Task: estimate the SevenNet-l3i5 (machine-learned potential) result for Fe2Ni3Ge in P-3m1.
Answer: bulk modulus 160 GPa

Task: estimate the MACE-MPA-0 (machine-learned potential) result for tetragonal CdCoO2 in P4/mmm.
Answer: bulk modulus 163 GPa

Q: What does DFT (PBEsol) give for tetragonal Pd8Mn in I4/mmm?
A: The bulk modulus is 192 GPa.

Q: What does SevenNet-l3i5+D3(BJ) (machine-learned potential) give for orthorhombic K2Ag2TiSe4 in C222?
A: The bulk modulus is 26 GPa.

Task: estimate the MACE-MPA-0 (machine-learned potential) result for tetragonal TiMnAu6 in P4/mmm.
Answer: bulk modulus 127 GPa

Q: What does DFT (PBEsol) give for Ta5V3N6 in C2/m?
A: The bulk modulus is 314 GPa.

Task: estimate the DFT-LDA result for orthorhombic Pb2SnS3 in Immm (starting from the Immm structure).
Answer: bulk modulus 65 GPa

Q: What does MACE-MPA-0+D3(BJ) (machine-learned potential) give for trigonal SrRuTeO6 in P312?
A: The bulk modulus is 87 GPa.

Q: What does MACE-MPA-0 (machine-learned potential) give for rhombohedral Ti6Mo7 in R-3m?
A: The bulk modulus is 161 GPa.

Experimentally, Y3Ga5O12 (Ia-3d) has a bulk modulus of 175 GPa (garnet, single crystal, from measured elastic constants, Brillouin scattering).
Q: What does DFT (PBEsol) give for YGG (Y3Ga5O12)?
A: The bulk modulus is 169 GPa.

Task: estimate the MACE-MPA-0 (machine-learned potential) result for orthorhombic Nb2CrSi6 in C222.
Answer: bulk modulus 207 GPa

Q: What does Stillinger-Weber (force field) give for triclinic ZnHg4S4Se in P1?
A: The bulk modulus is 68 GPa.